First-principles data

Q: What does optB86b-vdW on r2SCAN geometries give for vanadium interstitial migration in HfN [Fm3̄m] (remark: not checked against measurements)?
A: The migration barrier (in all three dimensions) is 0.80 eV and the solution energy at the highest saddle (against bulk V) is 9.19 eV.

Task: estimate the HSE06 result for a nearest-neighbor In_Zn–V_O pair in ZnO (ground-state configuration in each charge state) (remark: the pair may not be bound; not checked against measurements).
Answer: change in formation energy at a hydrostatic volume change of -1.5% (charge +3, Fermi level at the valence band top) 351 meV, change in formation energy at a hydrostatic volume change of +1.5% (charge +3, Fermi level at the valence band top) -353 meV, change in formation energy at -2% biaxial strain in the (001) plane (charge +3, Fermi level at the valence band top) 659 meV, change in formation energy at +2% biaxial strain in the (001) plane (charge +3, Fermi level at the valence band top) -722 meV, change in formation energy at -1% strain under uniaxial stress along [100] in the most favourable orientation (charge +3, Fermi level at the valence band top) 143 meV and change in formation energy at +1% strain under uniaxial stress along [100] in the most favourable orientation (charge +3, Fermi level at the valence band top) -52 meV

Q: What does r2SCAN-D4//ωB97X-D3(BJ) give for gaseous B(NH3) (name: ammineboron) (remark: not checked against measurements; the neutral has a lower form; this method's vertical and adiabatic electronic energies are in an impossible order, so at least one is poor)?
A: The adiabatic electron affinity (the anion is in loosely held pieces) is 3.56 eV.

Q: What does r2SCAN give for a Zn atom (neighbours O at 1.91, 2.01 and 2.05 Å; H at 1.67 Å; nearest metal Zn at 2.66 Å; 1.67 Å from the defect) at an O vacancy with one H 4.0 Å away (charge -1; as H on metal; the missing O was bonded to 2 In and 2 Zn; the metals nearest to the vacant site are In at 1.3 Å, In at 1.7 Å, In at 2.8 Å, Zn at 3.8 Å and Ga at 3.8 Å) in amorphous 3:1:2 indium-gallium-zinc oxide (remark: such values missed their lab check; a learned potential made the glass; metals trap two of the electrons, and in HSE06 such forms are almost never as stable as charge +1; the sign means little, as η is near 1)?
A: The quadrupole coupling C_Q of ⁶⁷Zn is -21.6 MHz and the field-gradient asymmetry η is 0.95.

Q: What does r2SCAN give for a nearest-neighbor Cᵢ–V_Mo pair in Al₈Mo₃ [C2/m] (vacancy on the 4i Mo site, in a hole beside the vacant site, cell with β = 101°)?
A: The relaxation volume (220-site supercell) is 3.6 Å³, the distance from the defect atom to the nearest Al atom is 2.00 Å and the distance from the C defect atom to the center of the vacant site is 2.10 Å.

Q: What does HSE06 give for the Sb_Hf defect in hafnon (HfSiO₄) (charge -2, spin 1/2, about D2d symmetry, nucleus: Hf with 8 O at 2.03 to 2.39 Å, 3.64 Å from the atom with the most spin, mean of 4 alike) (remark: this charge is never the stable one; the isotropic part lacks core polarization)?
A: The principal ¹⁷⁷Hf hyperfine value (smallest in size) is -3.01 MHz, the principal ¹⁷⁷Hf hyperfine value (middle in size) is -4.21 MHz and the principal ¹⁷⁷Hf hyperfine value (largest in size) is -5.54 MHz.

Q: What does HSE06 give for near-interface V_O, a-Al₂O₃ on bixbyite In₂O₃(001) (4.0 Å from interface 1 in a-Al₂O₃, coordinated by 3 Al) (remark: one site in one model)?
A: The net spin moment (charge state +1) is 1 μB, the shortest distance across the vacancy, Al-Al (charge state +1) is 2.90 Å and the largest Hirshfeld spin of one atom, on Al (charge state +1) is 0.38 μB.

Q: What does ωB97M-V/SMD//B3LYP-D4 give for the aqueous H₂O₂ + F⁻ oxidation of the Si–C bond of Si(OSiH₃)₂(OH)–CH₃, a cluster model of low-κ OSG (nonconcerted oxidation, 3 additional explicit H₂O, 1 M preformed etchant complex) (remark: this method missed its lab check; probably too high, as this functional overestimates saddles with a long O-O bond)?
A: The gas-phase electronic part of the Gibbs energy barrier at 25 °C is 4.5 kJ/mol, the continuum solvation part of the Gibbs energy barrier at 25 °C is 84.2 kJ/mol, the zero-point part of the Gibbs energy barrier at 25 °C is 10.1 kJ/mol, the thermal enthalpy part of the Gibbs energy barrier at 25 °C is -5.7 kJ/mol and the entropic (-TΔS) part of the Gibbs energy barrier at 25 °C is 69.5 kJ/mol.

Q: What does r2SCAN+rVV10 give for polar orthorhombic (space group No. 29) HfO₂ co-substituted with Al (12.5% of cation sites) and Si (6.25% of cation sites) plus compensating O-site vacancies (3.12% of O sites) (σ = 0, one Hf₂₆Al₄Si₂O₆₂ SQS supercell, coherent polarization reversal with polar/spacer layer exchange) (remark: not checked against measurements; includes an atom's hop to another site)?
A: The switching barrier is 86.6 meV per formula unit, the energy of the reversed state relative to the start, with the dopants left in place is -24.0 meV per formula unit and the spontaneous polarization (half the charge switched along c) is 39.6 μC/cm².

Task: estimate the HSE06 result for Er on Si's site in Si2CN4 [Aea2].
Answer: distance from the Er atom to its nearest neighbour, N (charge +3) 2.31 Å, displacement of the Er atom from the lattice site (charge +3) 2.03 Å, distance from the Er atom to its nearest neighbour, N (charge -1) 2.17 Å and displacement of the Er atom from the lattice site (charge -1) 0.58 Å

Q: What does CCSD(T)//ωB97X-D3(BJ) give for the gas-phase dissociation SiMe3(OtBu) → SiMe3 + OtBu (remark: not checked against measurements)?
A: The bond dissociation energy at 0 K is 5.15 eV.

Q: What does RPBE give for diffusion of the pair of substitutional Cu and a vacancy on Ru sites along the Σ7 (321)[-111] symmetric tilt grain boundary in CsCl-type RuAl (remark: not checked against measurements)?
A: The segregation energy from the same defect in bulk RuAl (negative if bound) is -1.21 eV.

Task: estimate the PBEsol result for V-doped anatase TiO₂ (4 V on Ti sites and 1 Ti vacancy per 16 formula units) (stress-free C2 structure, lowest-energy arrangement identified) (remark: not checked against measurements).
Answer: lowest zone-center optical phonon (47-atom cell, no LO-TO splitting) 39 cm-1 and highest zone-center optical phonon (47-atom cell, no LO-TO splitting) 1000 cm-1

Q: What does HSE06 on r2SCAN geometries give for an O atom (bonded to 2 In and 1 Ga at 1.81 to 2.12 Å) in amorphous 2:3:1 indium-gallium-zinc oxide (defect-free quenched configuration #4) (remark: such values missed their lab check; a learned potential made the glass)?
A: The quadrupole coupling C_Q of ¹⁷O is 4.71 MHz.

Q: What does rev-vdW-DF2 give for the reaction N2H4* → 2 NH2* on Ir(211) precovered with 1.6 (Cp) per nm² (1.82 nm² cell) (remark: not checked against measurements)?
A: The reaction energy (each species adsorbed separately) is -2.49 eV.

Q: What does rev-vdW-DF2 give for the bond scission step c-[C(CH₃)(SiH₂)CHCHCHCH]* → c-[C(CH₃)(SiH)CHCHCHCH]* + H* on the Sc/Si termination of ScSi(010) (lattice constants c < a < b) (remark: this method missed its lab check)?
A: The activation barrier from the adsorbed reactant is 0.54 eV.

Q: What does r2SCAN on r2SCAN+rVV10 geometries give for the reaction Ta-O + HCl → Ta-Cl + H-O of one molecule with one Ta-O bond in non-crystalline Ta₂O₅ (at a typical Ta–O–Ta linkage of 135°, breaking bond 1.93 Å, target Ta bonded to 5 O, leaving O to 2 Ta) (remark: the same calculation in r2SCAN+rVV10 missed its lab check on reaction energies; a learned potential made the glass; other bonds change too; the search is unsure in glasses with a metal; the molecule falls apart with no barrier; the attacked bond doesn't fully break)?
A: The reaction energy (from the free gas and the empty glass, negative if favourable) is 1.59 eV.

Q: What does HSE06 give for the Ag_In defect in c-In₂O₃ (charge +1, spin 1/2, on the In site with 6 O at a mean 2.18 Å, about Ci symmetry, nucleus: In with 6 O at 2.12 to 2.26 Å, 3.34 Å from the atom with the most spin, mean of 2 alike) (remark: the isotropic part lacks core polarization)?
A: The principal ¹¹⁵In hyperfine value (smallest in size) is -14.0 MHz, the principal ¹¹⁵In hyperfine value (middle in size) is -14.2 MHz and the principal ¹¹⁵In hyperfine value (largest in size) is -14.3 MHz.

Task: estimate the PBEsol result for perovskite BaZrO3 with 1 Zn for Zr and 2 La for Ba in 8 formula units (lowest arrangement found, stress-free, space group P1, pseudocubic axes a ≤ b ≤ c) (remark: not checked against measurements; includes local shifts around the defects).
Answer: mean polar displacement of Zr along a 0.010 Å, mean polar displacement of Zr along b 0.013 Å and mean polar displacement of Zr along c 0.030 Å

Q: What does r2SCAN+rVV10 give for a T-phase (P42/nmc) Hf₀.₅Zr₀.₅O₂ (101) film with 6 layers of metal ions and vacuum on both sides ((hkl) relative to a 3.6 Å × 3.6 Å × 5.2 Å cell, planes alternately Hf and Zr, adsorbate-free, 2 Dy on Hf sites with 1 V_O per 45 Å² cell, dopants one cation layer below the surface) (remark: this method missed its lab check; the doped film is only metastable with the dopants in the middle; includes a rearrangement of a face with the dopants in the middle)?
A: The segregation energy from the film's middle (negative if favorable) is -0.509 eV per Dy.

Task: estimate the r2SCAN result for self-trapped holes (a peroxide at charge +2) in amorphous In-Ga-Zn oxide (In:Ga:Zn = 4:2:3) (Fermi level at the conduction band minimum, against the perfect film) (remark: a learned potential made the glass; not checked against measurements, and a related check on crystals missed).
Answer: standard deviation over sites at the top of the valence band of the formation energy (charge +2) 0.32 eV

Q: What does HSE06 on r2SCAN geometries give for a Ga atom (bonded to 4 O at 1.81 to 1.89 Å) in amorphous In-Ga-Zn oxide (In:Ga:Zn = 3:2:1) (defect-free, quenched sample 7) (remark: such values missed their lab check; a learned potential made the glass)?
A: The quadrupole coupling C_Q of ⁷¹Ga is -19.5 MHz.

Q: What does r2SCAN-D4/SMD//B3LYP-D4 give for the aqueous cleavage of the Ge-Ge bond of Ge(OH)F2-GeH3 (a cluster model of germanium) by water (3 further explicit waters, in pure water, associative path) (remark: this method missed its lab check; ωB97M-V's barriers for Ge and SiGe are far above those from measured etch rates)?
A: The Gibbs energy barrier at 25 °C (largest rise from the reactants or any minimum reached first) is 162.0 kJ/mol and the log10 of the Eyring rate per bond in s⁻¹ (25 °C, in pure water) is -15.6.

Q: What does HSE06 give for B on Mg's site next to B on Mg's site in MgO [Fm-3m] (charge +1, spin 1/2, about C2 symmetry, nucleus: O with 6 Mg at 2.01 to 2.15 Å, 4.04 Å from the atom with the most spin, mean of 2 alike) (remark: this charge is never the stable one)?
A: The isotropic ¹⁷O hyperfine coupling a is -1.30 MHz, the axial ¹⁷O hyperfine coupling b (A∥ = a + 2b) is -0.37 MHz, the quadrupole coupling eQVzz/h of ¹⁷O is -0.33 MHz, the field-gradient asymmetry η is 0.37, the net spin on the atom (in its Voronoi cell) is 0.002 electrons and the net p spin on the atom (in its PAW sphere) is 0.001 electrons.

Task: estimate the harmonic transition-state theory on RPBE//rev-vdW-DF2 result for the TaN(101̄1) surface reaction TaNI₄* → TaNI₃* + I* (ε phase, N-terminated slab).
Answer: log10 of the backward rate constant in s⁻¹ (300 °C, per site at unit coverages) -1.1

Q: What does r2SCAN+rVV10 give for the etch step (*NH)2(*O)Si(OH) + HF(g) + HF(g) → (*NH)2SiF(OH) + *OH + HF(g) (HF breaking the Si-O back bond, with a second HF as the proton's relay) on Si₂N₂O (amorphous, surface groups per nm²: 1.7 NH₂, 3.4 OH, 3.4 NH) (attack on the 1.66 Å bond of the Si with pre-reaction bonds to O (1.62, 1.66 Å) and N (1.70, 1.73 Å), in a cell of 1.18 nm²) (remark: one patch of a glass that a learned potential made; one site of one small amorphous model; the surface is metastable, as it has a lower form)?
A: The Si-F distance at the transition state (a bond that the reaction forms) is 2.06 Å, the F-H distance at the transition state (a bond that the reaction forms) is 1.10 Å, the O-H distance at the transition state (a bond that the reaction forms) is 1.01 Å, the F-H distance at the transition state (a bond that the reaction breaks, shorter of two) is 1.17 Å, the F-H distance at the transition state (a bond that the reaction breaks, longer of two) is 1.67 Å and the Si-O distance at the transition state (a bond that the reaction breaks) is 1.94 Å.

Q: What does PBE0-D3(BJ)//ωB97X-D3(BJ) give for the gas-phase abstraction GaF3 + SiCl3 → GaF2 + SiCl3F?
A: The reaction enthalpy at 298 K is -125.7 kJ/mol.

Task: estimate the LC-ωPBE-D3(BJ)/SMD//B3LYP-D4 result for the aqueous cleavage of the In-N bond of InF2(H2O)-NHIn(OH)2(H2O) (a cluster model of InN) by HF2⁻ (3 further explicit waters, etchant at 1 mol/L, a path on which the metal first binds the new group) (remark: this method missed its lab check; the metal has fewer neighbors than in many solids, so may react far more easily than its film; the metal may hold too few waters; ωB97M-V's barriers on metals are below measured ones; forms with a further bridge, which can be much lower, were left out).
Answer: Gibbs energy barrier at 25 °C (largest rise from the reactants or any minimum reached first, even off the path) 74.2 kJ/mol and log10 of the Eyring rate per bond in s⁻¹ (25 °C, 1 mol/L of etchant) -0.2

Task: estimate the B2GP-PLYP-D3(BJ)//ωB97X-D3(BJ) result for the gas-phase dissociative electron attachment e⁻ + GeCl3(hfac) → GeCl3 + hfac⁻ (hfac: hexafluoroacetylacetonato) (remark: not checked against measurements).
Answer: thermochemical threshold energy at 0 K -0.99 eV

Task: estimate the PBEsol on r2SCAN geometries result for the Cd_Sc defect in Al₃Sc [Pm3̄m] (chemical potentials bounded by the elemental phases or spontaneous vacancy formation, competing compounds not considered) (remark: not checked against measurements).
Answer: solution energy (Al-rich, Cd from bulk Cd) 1.37 eV and solution energy (Sc-rich, Cd from bulk Cd) 3.27 eV

Q: What does optB88-vdW//rev-vdW-DF2 give for CH₃CH₂OH(ads) → CH₃CH₂O(ads) + H(ads) on Ru(0001) at an O precoverage of 9.8 nm⁻² (slab cell with a surface area of 1.02 nm²) (remark: the same calculation in rev-vdW-DF2 missed its lab check on clean surfaces' barriers; any barrier to entering the layer is left out)?
A: The energy of the transition state relative to the gas-phase reactant is 0.03 eV.

Task: estimate the r2SCAN on HSE06 geometries result for Si on Hf's site next to W on Hf's site in HfZrO4 [Pc] (polar orthorhombic phase, Hf and Zr in alternate (001) planes, charge -1, spin 3/2, about C1 symmetry, nucleus: O with 1 Si at 1.67 Å and 2 Zr at 2.16 to 2.32 Å, 3.15 Å from the atom with the most spin) (remark: in a test radical the isotropic part was over 25% off the all-electron value).
Answer: isotropic ¹⁷O hyperfine coupling a -5.83 MHz and axial ¹⁷O hyperfine coupling b (A∥ = a + 2b) -1.07 MHz